Calculated properties

Q: What does HSE06 ΔSCF on r2SCAN+rVV10 geometries give for a Cl atom (bonded to Si of the surface; one of 2 alike) of reacted ZrCl4 (split into Cl2Zr (on N and Si) and 2 × Cl (on Si)) on adsorbate-free β-Si₃N₄(10-10) (surface coverage 0.76 nm⁻²) (remark: not checked against measurements; other products may be lower)?
A: The Cl 2p3/2 binding energy minus that of Cl bonded to Zr in gaseous ZrCl₄ is -0.72 eV.

Q: What does PBEsol ΔSCF on r2SCAN+rVV10 geometries give for a Cl atom (in Cl3Si; bonded to Si, and to Ti of the surface; one of 2 alike) of reacted SiCl4 (split into Cl3Si (on O and Ti) and Cl (on Ti)) on clean (101)-oriented anatase-type TiO₂ surface (surface coverage 0.86 nm⁻²) (remark: not checked against measurements; other products may be lower)?
A: The Cl 2p3/2 binding energy minus that of Cl bonded to Si in gaseous SiCl₄ is -1.16 eV.

Q: What does PBEsol ΔSCF on r2SCAN+rVV10 geometries give for a Cl atom (in Cl4W; bonded to W, and to Hf of the surface; Cl-W 2.64 Å, Cl-surface Hf 2.59 Å) of the adsorbed product of the step O-H* + WCl5 → O-WCl4* + HCl on hydroxyl-covered monoclinic HfO₂(-111) with OH densities of 2.3 nm⁻² (terminal) and 2.3 nm⁻² (bridging) (surface coverage 0.76 nm⁻²) (remark: not checked against measurements; the product may have lower forms)?
A: The Cl 2p3/2 binding energy minus that of Cl bonded to H in gaseous HCl is -3.70 eV.

Q: What does r2SCAN ΔSCF on r2SCAN+rVV10 geometries give for a Cl atom (bonded to Mo; accepting an H bond from O; one of 4 alike) of intact adsorbed MoCl5 on α-cristobalite SiO₂(101) surface with 4.9 single silanol groups per nm² (surface coverage 0.61 nm⁻²) (remark: not checked against measurements)?
A: The Cl 2p3/2 binding energy minus that of Cl bonded to H in gaseous HCl is -2.88 eV, the initial-state contribution to the Cl 2p3/2 core-level shift relative to Cl bonded to H in gas-phase HCl is -0.11 eV and the final-state contribution to the Cl 2p3/2 core-level shift relative to Cl bonded to H in gas-phase HCl is -2.77 eV.

Q: What does RPBE ΔSCF on r2SCAN+rVV10 geometries give for a Cl atom (bonded to 3 Co of the surface) of adsorbed atomic Cl on bare Co(0001) (coverage 1.19 per nm²) (remark: not checked against measurements)?
A: The BE(Cl 2p3/2) + Φ(adsorbate-free surface) − BE(Cl 2p3/2, Cl bonded to H in HCl gas) is -3.86 eV.

Q: What does HSE06 ΔSCF on r2SCAN+rVV10 geometries give for a Cl atom (in ClP; bonded to P; accepting an H bond from O) of reacted PCl3 (split into ClP (on O) and 2 × Cl (on Zr)) on hydroxylated (-111) surface of monoclinic ZrO₂ with 4.5 bridging OH groups per nm² (surface coverage 0.75 nm⁻²) (remark: not checked against measurements; other products may be lower)?
A: The Cl 2p3/2 binding energy minus that of Cl bonded to P in gaseous PCl₃ is -2.96 eV.

Q: What does r2SCAN ΔSCF on r2SCAN+rVV10 geometries give for a Cl atom (in AlCl2; bonded to Al; Cl-Al 2.08 Å) of reacted AlCl3 (split into AlCl2 (on F and O) and Cl (on Zn)) on fluorinated wurtzite ZnO(10-10) with 11.9 F per nm² (surface coverage 0.75 nm⁻²) (remark: not checked against measurements; the surface is metastable, as it has a lower form; other products may be lower)?
A: The Cl 2p3/2 binding energy minus that of Cl bonded to Al in gaseous AlCl₃ is -1.30 eV, the initial-state contribution to the Cl 2p3/2 core-level shift relative to Cl bonded to Al in gas-phase AlCl₃ is -0.29 eV and the final-state contribution to the Cl 2p3/2 core-level shift relative to Cl bonded to Al in gas-phase AlCl₃ is -1.01 eV.

Task: estimate the HSE06 ΔSCF on r2SCAN+rVV10 geometries result for a Cl atom (bonded to Al; Cl-Al 2.12 Å; one of 2 alike) of intact adsorbed AlCl3 on fluorine-passivated Si(100)-2×1 surface with a single F on every dimer atom (surface coverage 0.85 nm⁻²) (remark: not checked against measurements; at best metastable, as a reacted form is lower).
Answer: Cl 2p3/2 binding energy minus that of Cl bonded to Al in gaseous AlCl₃ -1.47 eV